- amorphous SiO2 with 4.1 OH per nm², band of the O-H stretch of weakly hydrogen-bonded OH bonded to Si (the lower in wavenumber of 2 such; one mode per cell) at the reacting site before the step O-H* + O-MoCl4* → (O)2MoCl3* + HCl (earlier: MoCl5 binds at O-H and loses Cl as HCl), 1.5 nm² cell: r²SCAN+rVV10 (remark: such values missed their lab check in r2SCAN+rVV10; one small patch, and a learned potential made the glass) harmonic vibrational frequency 3585 cm-1, vibrational wavenumber in the harmonic approximation with hydrogen exchanged for deuterium 2611 cm-1
- α-Al2O3, C_Al–Zn_Al, charge 0, C1 symmetry, local vibrational mode: the 3rd highest of 3, mostly of atoms other than the defect's C: HSE06 at r²SCAN's lattice (remark: its lab check passed, but had no case like this) harmonic frequency 1082 cm-1
- Si(100)-(2×1), with one H on each dimer atom, band of the Si-H stretch of SiH bonded to three Si (2 modes per cell) at the reacting site after the step Si-H* + Si(nPr)Cl3 → Si-Si(nPr)Cl2* + HCl, 1.2 nm² cell: rev-vdW-DF2 (remark: the product may have lower forms) intensity-weighted band center in the harmonic approximation 2102 cm-1
- β-Si3N4(0001) with 6.0 NH2 and 6.0 NH per nm², band of the symmetric N-H stretch of weakly hydrogen-bonded NH2 bonded to Si (4 modes per cell) at the reacting site before the step N-H* + Hf(MeCp)2Me(OMe) → N-Hf(MeCp)2(OMe)* + CH4, 1.5 nm² cell: r²SCAN+rVV10 (remark: such values missed their lab check in r2SCAN+rVV10) intensity-weighted band center in the harmonic approximation 3498 cm-1, vibrational wavenumber in the harmonic approximation with hydrogen exchanged for deuterium 2529 cm-1
- hydroxylated monoclinic HfO2(-111) slab carrying 2.3 bridging and 2.3 terminal OH groups per square nanometer, band of the O-H stretch of OH bonded to two Hf (the higher in wavenumber of 2 such; one mode per cell) at the reacting site after the step O-HfCl3* + H2O → O-HfCl2(OH)* + HCl (earlier: HfCl4 binds at O-H and loses Cl as HCl), supercell cross-section 1.3 nm²: PBEsol (remark: such values missed their lab check in r2SCAN+rVV10; the product may have lower forms) harmonic vibrational frequency 3638 cm-1